Calculated properties

Ir2CuPd in F222 | DFT-LDA (remark: doubtful: it includes the strain energy of another functional's geometry) | energy of mixing ΔE_mix (reference states: IrCu and IrPd, both in space group I41/amd): -29.41 meV/atom